Simulation summary

formula & case & functional & net spin on all the Hf atoms [electrons] & net spin on all the N atoms [electrons] & net spin on all the Si atoms [electrons] \\
\hline
β-Si$_{3}$N$_{4}$ & Hf$_\text{Si}$–Hf$_\text{Si}$ complex, defect charge -1, electron spin 1/2, point symmetry ~C1 & DD-PBE0 on HSE06 geometries & 0.57 & 0.29 & 0.14 \\